Simulation summary

With r2SCAN meta-GGA, we obtain for a neutral vacant Y site (next to 12 Si) in yttrium nickel silicide Y2NiSi3 (space group P6/mmm) (24-atom cell) a mean outward relaxation of the nearest neighbours around the defect of 0.006 Å and a maximum host-atom displacement of 0.059 Å.